{"compound": "polar orthorhombic (space group No. 29, Pca2_1) ZrO2 containing Mo on 6.25% of cation sites and compensating cation-site vacancies on 3.12% of cation sites", "system": "fully relaxed, one Zr29Mo2O64 SQS, lowest unconstrained polarization switching pathway found for 32 f.u.", "method": "PBEsol", "remark": "not checked against measurements", "switching barrier [meV per formula unit]": 21.5}
{"compound": "substoichiometric polar Pca2_1 HfO2 with uncompensated oxygen vacancies occupying 1.56% of the O sublattice", "system": "(111) film at 0% biaxial strain, Hf32O63 cell, uniform polarization reversal with the polar and spacer layers swapping roles", "method": "r²SCAN+rVV10", "remark": "not checked against measurements; another path to the same state is lower", "switching barrier [meV per formula unit]": 99.1}
{"compound": "wurtzite Al0.67Sc0.33N with Mg on 4.17% of the cation sites and O on 4.17% of the anion sites", "system": "stress-free, one quasi-random Al30Sc16Mg2N46O2 cell, lowest unconstrained path found for polarization reversal in 48 formula units", "method": "HSE06 on r²SCAN+rVV10 geometries", "remark": "not checked against measurements", "switching barrier [meV per formula unit]": 59.8}
{"compound": "wurtzite GaN doped with 41.7% Sc on the cation sites, with the dopants aligned in continuous columns along the c axis", "system": "zero stress, Ga28Sc20N48 supercell, homogeneous polarization switching via the layered hexagonal phase", "method": "r²SCAN+rVV10", "remark": "not checked against measurements", "switching barrier [meV per formula unit]": 146.0, "energy of the reversed state relative to the start, with the dopants left in place [meV per formula unit]": -0.1}
{"compound": "wurtzite ZnO with Mg on 50% of the cation sites, with the dopants filling adjacent basal planes in turn", "system": "stress-free, Zn24Mg24O48 cell, uniform polarization reversal through the layered hexagonal structure", "method": "LDA", "remark": "not checked against measurements", "switching barrier [meV per formula unit]": 33.9, "energy of the reversed state relative to the start, with the dopants left in place [meV per formula unit]": 0.0}
{"compound": "polar orthorhombic (Pca21) Hf0.5Zr0.5O2 with Gd on 3.12% of the cation sites and Ta on 3.12% of the cation sites", "system": "fully relaxed, one Hf15Zr15GdTaO64 SQS, lowest unconstrained polarization switching pathway found for 32 f.u.", "method": "PBEsol", "remark": "not checked against measurements", "switching barrier [meV per formula unit]": 48.6}
{"compound": "polar orthorhombic (Pca21) Hf0.5Zr0.5O2 with Nb on 6.25% of the cation sites and N on 3.12% of the anion sites", "system": "stress-free, one quasi-random Hf15Zr15Nb2O62N2 cell, uniform polarization reversal with oxygen crossing the cation planes, through Pbcm", "method": "HSE06 on r²SCAN+rVV10 geometries", "remark": "not checked against measurements", "switching barrier [meV per formula unit]": 174.9}
{"compound": "wurtzite Al0.75Sc0.25N with 16.7% Y on the cation sublattice", "system": "(0001) epitaxial film, -3% biaxial strain, alloy modeled by one Al28Sc12Y8N48 SQS, polarization reversal of 48 formula units along the lowest path found without constraints", "method": "r²SCAN+rVV10", "remark": "not checked against measurements", "switching barrier [meV per formula unit]": 53.2}